DFT results

With HSE06, we obtain for Tl3Sc2CrSe6 (space group C2/m) a calculated least direct gap of 0.79 eV and a calculated band gap with spin-orbit coupling of 0.50 eV.
With HSE06, we obtain for cesium hexachloroprotactinate(IV) (Cs$_2$PaCl$_6$) (space group Fm$\bar{3}$m, No. 225) a calculated least direct gap of 3.41 eV.
Calculations on C12H8CuI2N2O4 (space group P21/c) with r²SCAN+rVV10 yield a calculated least direct gap of 1.83 eV and a calculated band gap with spin-orbit coupling of 1.76 eV.
Calculations on C14H17F2NO4 (space group P-1) with HSE06 yield a calculated least direct gap of 5.27 eV and a calculated band gap with spin-orbit coupling of 5.25 eV.